Simulation summary

| formula | symmetry | system | functional | remark | result |
|---|---|---|---|---|---|
| ordered Ga<sub>0.25</sub>Al<sub>0.75</sub>P | P-43m, #215 | substitutional iron impurity at the aluminum site, ordered alloy | DD-RSH-CAM | this method missed its lab check on levels | free-to-bound emission linewidth at room temperature (electron capture in charge state 0) 0.23 eV |
| NiCl adsorbed on Ni-terminated δ-Ni<sub>2</sub>Si(100) (axes b < a < c) precovered with 5.7 I per nm² | - | periodic surface cell of 1.05 square nanometres | rev-vdW-DF2 | - | nearest surface Si distance from adsorbate Ni 2.33 Å; shortest bond from adsorbate Ni to surface Ni 2.57 Å; nearest surface Ni distance from adsorbate Cl 2.23 Å; intramolecular Ni–Cl bond length of the adsorbed species 2.42 Å |
| near-interface V_N–O defect in the Al<sub>2</sub>O<sub>3</sub>/GaN(0001) stack | - | d = 4.1 Å into GaN, interface 1: Ga-polar GaN(0001)/Al<sub>2</sub>O<sub>3</sub> | HSE06 | one site in one model | net spin moment of the cell at charge +1 0.00 μB; shortest bond length of the O atom, to Ga, charge state +1 2.034 Å; IAO partial charge on O (charge state +1) -0.70 e |
| hexagonal La<sub>2</sub>O<sub>3</sub> | - | hafnium–vacancy defect pair (Hf<sub>La</sub>–V<sub>O</sub>), charge 0, spin 1/2, on the O site with 4 La at a mean 2.39 Å, about Cs symmetry, nucleus: Hf with 4 O at 2.04 to 2.19 Å, part of the defect, 3.49 Å from the atom with the most spin | PBEsol on HSE06 geometries | hardly checked against measurements for such a metal; this charge is never the stable one; the isotropic part lacks core polarization | A<sub>iso</sub>(¹⁷⁷Hf) -49.1 MHz; ¹⁷⁷Hf dipolar HFC A<sub>dip</sub> (A∥ = A<sub>iso</sub> + 2A_dip) 2.67 MHz |